First-principles data

Within DFT-HSE06, a (110)-cut slab of Ir5CoAl4 (around 8 angstroms thick, outermost cobalt swapped out for copper) (remark: doubtful: the cells may be in different spin or electronic states, so their differences needn't come from the stated change) is found to have a magnetization M of 0.1 Bohr magnetons per atom.

Within DFT-r2SCAN, the (110) surface of CsCl-type NpAs (Pm-3m) (14.6 Å film) is found to have a magnetization M of 2.0 Bohr magnetons per atom.

Y2FeC2 (C2/m) was studied in DFT-HSE06, where its magnetization M equals 0.4 Bohr magnetons per atom.

The (10-11) face of Co3Ga2Al2 (R-3m, No. 166) (t_film = 10.2 Å) was studied in BEEF-vdW, where its magnetization M equals 0.1 Bohr magnetons per atom.